Computed values

1. the gas-phase dissociative electron attachment e⁻ + IrO4 → IrO3 + O⁻: CCSD(T)//ωB97X-D3(BJ) (remark: not checked against measurements; some of this molecule's thresholds have a large triples correction; spin-contaminated) thermodynamic energy threshold E<sub>thr</sub> at 0 K 1.23 eV
2. HfSi<sub>2</sub> [Cmcm], Si<sub>i</sub> center: PBEsol + transition-state theory with r2SCAN vibrations (remark: the same calculation in r2SCAN missed its lab check on diffusion in compounds) log10(D<sub>defect</sub>,b / cm² s⁻¹) at 300 °C -12.1
3. gas-phase reaction InCl(OiPr)2 → In(OiPr)2 + Cl: CCSD(T)//PBE0-D3(BJ) (remark: not checked against measurements) bond strength as the dissociation enthalpy at T = 298 K 370.8 kJ mol⁻¹
4. β-Si<sub>3</sub>N<sub>4</sub> (0001) facet functionalized with NH<sub>2</sub> at 6.0/nm² and NH at 6.0/nm², In atom (in CH5InN; bonded to N and C, and to 3 N of the surface) of the adsorbed product of the step N-InMe2* + NH3 → N-InMe(NH2)* + CH4 (earlier: InMe3 binds at N-H and loses Me as CH4), adsorbed at a surface density of 0.67 × 10¹⁴ per cm²: r2SCAN ΔSCF on r2SCAN+rVV10 geometries (remark: its lab check passed, but had no case like this; its calibration, in a metal, may not carry over; the product may have lower forms) In 3d5/2 core ionization energy (relative to the vacuum level of the surface with no adsorbate, calibrated using one experimental peak) 448.01 eV
5. C11b WSi<sub>2</sub> with P substituted on W sites at the (103)[010] symmetric tilt grain boundary, one impurity atom per 1.00 nm²: r2SCAN meta-GGA (remark: not checked against measurements) Rice-Wang change in work of separation per solute atom, solute at its most stable site on either fracture surface (negative if embrittling) -3.94 eV, change in ideal work of separation per area, solute in its most stable free-surface site on either side -0.63 J/m², fracture-surface segregation energy, lowest over the sites of both surfaces, relative to substitutional solute in bulk WSi<sub>2</sub> (negative = attractive) -5.52 eV
6. pseudomorphic Pd on Mo(100): r2SCAN+rVV10 (remark: this method missed its lab check on wetting; the slab's magnetism may be an artefact; this method wrongly makes the bulk metal magnetic) ΔE per atom for adding monolayer 1 from unstrained bulk metal (< 0 for wetting) -0.79 eV, energy per atom to add ML 2, referenced to strain-free bulk metal -0.16 eV, energy per atom to add ML 3, referenced to strain-free bulk metal 0.21 eV, γ(1 ML/substrate) − γ(bare substrate), with μ<sub>metal</sub> = E<sub>bulk</sub> -1.29 J/m²
7. 3C-SiC [F-43m], Vac<sub>Si</sub>–H<sub>i</sub> pair, 3C polytype, q = 0, S = 3/2, near-C3v symmetry: r2SCAN on HSE06 geometries (remark: a state with opposed spins is lower; not HSE06's ground state) net spin magnetization summed over all C sites 2.79 electrons, net spin magnetization summed over all H sites 0.09 electrons, net spin magnetization summed over all Si sites 0.12 electrons
8. amorphous HfO2 with 6.7 OH per nm², reaction O-H* + Hf(NEtMe)4 → O-Hf(NEtMe)3* + HNEtMe (Hf(NEtMe)4 = tetrakis(ethylmethylamido)hafnium) at a full inhibitor layer of (dimethylamino)trimethylsilane (bound by SiMe3(NMe2) + H* → SiC3H9* + C2H7N; 2.5 per nm²), less one molecule per cell,, 1.19 nm² cell, gas at 10 Pa: transition-state theory on ωB97M-V//r2SCAN+rVV10 (remark: not checked against measurements; crowded by its periodic images; one patch of a glass that a learned potential made; the top may be a constrained point on the way into the layer; with estimated vibrations) log10 of net reaction events per site per second at 150 °C, disregarding competing reactions 1.6, log10 of net reaction events per site per second at 250 °C, disregarding competing reactions -0.4, log10 of net reaction events per site per second at 350 °C, disregarding competing reactions -1.7
9. Cu–Zr pair (neutral atoms, isolated), lowest-energy state found, classical scattering from the repulsive branch, as a function of c.m. collision energy: scalar-relativistic PBE0 (remark: not checked against measurements) σ<sub>m</sub> at 100 eV 3.83 Å², σ<sub>m</sub> at 300 eV 2.42 Å², σ<sub>m</sub> at 1000 eV 1.38 Å², σ<sub>m</sub> at 3000 eV 0.733 Å²
10. 5L-MoS<sub>2</sub> in the AbA/BaB/AbA/BaB/AbA configuration, stacking notation starts at the bottom, capitals mark anions: DFT-LDA (remark: not checked against measurements) valence band edge referenced to the upper vacuum level -5.455 eV, E<sub>CBM</sub> w.r.t. the vacuum above the top surface -4.645 eV
11. freestanding (100)-oriented tetragonal ZrO<sub>2</sub> (P42/nmc) thin film with a thickness of 8 cation layers, top and bottom surfaces each with 1 × (3 O removed, 2 N put in their place) per 37 Å² in-plane cell, indices in the 3.6 × 3.6 × 5.2 Å basis: one-shot HSE06 on r2SCAN+rVV10 orbitals and geometries (remark: this method missed its lab check; it may have no barrier to the lower form; only metastable; the k-mesh can miss a band edge) average bulk-referenced IP of the two surfaces 7.14 eV
12. gaseous W(CO)4(OH2)⁺, doublet, cation of: aquatetracarbonyltungsten: ωB97X-D3(BJ) shortest center-to-ligand W-C distance 2.013 Å, longest centre–ligand distance r<sub>max</sub>(W–C) 2.071 Å, W–O interatomic distance (central atom to ligand) 2.178 Å, minimum C-W-C angle 85 °, widest C–W–C angle 179 °, minimum C-W-O angle 91 °
13. gaseous SbMe2⁻, singlet, anion of: dimethylantimony: ωB97X-D3(BJ) vibrational zero-point energy 1.933 eV
14. InP, S<sub>P</sub> center, charge state +1, free-carrier scattering neglected: r2SCAN + T-matrix and Boltzmann transport (remark: this method missed its lab check on dopants that give free carriers; the defect's scattering is probably a little low) critical defect concentration for a 10% drop in κ<sub>L</sub> at room temperature 2.2e+19 cm^-3, critical defect concentration for a 50% drop in κ<sub>L</sub> at room temperature 3.5e+20 cm^-3
15. pristine Cu(111), ordered monolayer of the phosphonic acid C8H19O3P (R-PO(OH)2 → RPO3* + H2, R = octyl), molecular coverage 4.55 nm⁻², 1 per periodic cell: rev-vdW-DF2 (remark: not checked against measurements) energy change per molecule on reaction of the gas with the uncoated surface (negative if energy is released) -1.20 eV, grafting energy per unit area from the vapour onto the ungrafted surface (negative = favourable) -5.5 eV/nm², surface work function prior to functionalisation 5.08 eV
16. aqueous oxidation of the Si-Si bond of Si(SiH3)F2-SiH3 (a cluster model of silicon) by H2O2 with F⁻, 3 extra explicit H2O, preassociated etchant at 1 mol/L, multistep oxidation: ωB97M-V/SMD//B3LYP-D4 (remark: this method missed its lab check) reactant complex (RC) electronic energy relative to infinitely separated reactants -33.9 kJ mol⁻¹, electronic energy change from the isolated reactants to the first TS (silicon–oxygen bond formation and 2 hydrogen transfers) -23.5 kJ mol⁻¹, ΔE<sub>elec</sub> of the intermediate (adduct) vs. separated reactants -47.2 kJ mol⁻¹, electronic energy of the second transition state relative to the separated reactants (Si-O forms, Si-Si breaks, O-O breaks and 3 H transfers) -11.9 kJ/mol, electronic energy of the product complex relative to the isolated reactants -632.6 kJ mol⁻¹
17. A15 Mo<sub>3</sub>Sn: r2SCAN + Boltzmann transport with electron-phonon scattering (remark: this method missed its lab check) phonon-limited electrical resistivity at 295 K 17.7 μΩ cm, electron mean free path at 295 K, ρλ/ρ<sub>ph</sub> 5.56 nm
18. freestanding (001)-oriented Hf<sub>0.5</sub>Zr<sub>0.5</sub>O<sub>2</sub> thin film 4 cation layers thick, cut from the ferroelectric orthorhombic Pca2_1 phase, [001] polar axis, layer-by-layer Hf/Zr ordering, H<sub>2</sub>O adsorption on both faces (2 per face per 26 Å²), faces assigned by as-cut polarity: one-shot HSE06 on r2SCAN+rVV10 orbitals and geometries (remark: the same calculation in r2SCAN+rVV10 missed its lab check; the film left that phase as it relaxed, and what it became depends on the search; rough, as the bare film leaves this phase) [E(slab + n H<sub>2</sub>O) − E(bare slab) − n E(H<sub>2</sub>O)]/n -1.221 eV
19. germanium interstitial in amorphous Ru<sub>50</sub>Ta<sub>50</sub>, largest interstitial voids as initial sites, relaxed, arithmetic mean over sites: RPBE on r2SCAN geometries (remark: the same calculation in r2SCAN missed its lab check; a learned potential made the glass; single hops understate the barrier to diffusion) migration barrier of the lowest-energy single hop, relative to its starting site 1.20 eV
20. reaction Ti(N(CH3)2)Cl* → Ti(N(CH3)2)* + Cl* on Si-terminated C54-TiSi2(111): RPBE//rev-vdW-DF2 (remark: this method puts whole depositions too far uphill) energy change of the surface reaction, each species adsorbed on its own 0.49 eV
21. the gas-phase dissociative ionization e⁻ + WF2Cl → WF2 + Cl⁺ + 2 e⁻: CCSD(T)//ωB97X-D3(BJ) (remark: not checked against measurements; a ground state's spin is unsure) thermodynamic energy threshold E<sub>thr</sub> at 0 K 16.79 eV
22. an isolated pair of neutral Rb and Pt atoms, lowest electronic state found, head-on collision, by centre-of-mass energy: scalar-relativistic Hartree-Fock (remark: not checked against measurements; lacks spin-orbit coupling, which matters here) internuclear separation at closest approach for E = 3 eV 1.982 Å, internuclear separation at closest approach for E = 10 eV 1.708 Å, internuclear separation at closest approach for E = 30 eV 1.463 Å, internuclear separation at closest approach for E = 100 eV 1.190 Å
23. InGaZnO4 [P2/m], Al on Ga's site next to N on O's site, Ga and Zn ordered in rows, charge +2, spin 1/2, on the O site with 2 Ga and 2 Zn at a mean 1.99 Å, about Cs symmetry, nucleus: In with 6 O at 2.13 to 2.23 Å, 3.02 Å from the atom with the most spin: DD-PBE0 on HSE06 geometries (remark: the isotropic part lacks core polarization) ¹¹⁵In isotropic hyperfine constant -25.2 MHz, anisotropic ¹¹⁵In hyperfine interaction constant b (A∥ = a + 2b) -0.72 MHz
24. bare Mo(110) surface, MoCl5 adsorbed on a full inhibitor layer of aniline (bound by aniline → C6H6N* + ½ H2; 2.6 per nm²), 1.54 nm² supercell: rev-vdW-DF2//r2SCAN+rVV10 (remark: not checked against measurements; the adsorbed precursor is ionized, so this holds only at about one per cell) molecular adsorption energy (negative if bound) -1.84 eV